First-principles data

1. single Ga impurity atom in a bond-switched amorphous SiO2 network at ordinary density, for q = +2, averaged over cells with only the lowest-energy site of each counted: r²SCAN (remark: this method missed its lab check; the glass is a bond-switching model) distance from Ga to its nearest atom 1.98 Å
2. an extra Ga atom in hydrogenated amorphous silicon nitride (SiN:H) with 20% H, charge +2, mean over cells' lowest sites: r²SCAN (remark: this method missed its lab check; the glass is a bond-switching model; charge or spin leaves the guest in some cells; the guest binds to a flaw of the glass in some cells) distance from Ga to its nearest atom 1.94 Å
3. Ge (space group Fd-3m), gallium impurity on a germanium site at a pure-edge Lomer dislocation, Burgers vector 1/2⟨110⟩, line along ⟨110⟩, glide plane (001), core structure: 5/7 ring, one defect per 16.1 Å of line: r²SCAN (remark: the crystal between the cell's cores is strongly sheared) distance from Ga to its nearest atom (at the core, charge -1) 2.51 Å, Löwdin charge of Ga (at the core, charge -1) -0.07 e, distance of its best site from the core's centre (charge -1) 2.9 Å, excess Voronoi volume of its best site in the clean core (charge -1) 22.3 %
4. GaAs (space group F-43m), As-site Ga in the core of the 90° As-core Shockley partial, Burgers vector 1/6⟨112⟩, line along ⟨110⟩, glide plane (111), core structure: glide set, with the double-period reconstruction, one defect per 16.0 Å of line: r²SCAN distance from Ga to its nearest atom (at the core, charge -2) 2.36 Å, Löwdin charge of Ga (at the core, charge -2) -0.16 e, distance of its best site from the core's centre (charge -2) 0.7 Å, excess Voronoi volume of its best site in the clean core (charge -2) 2.9 %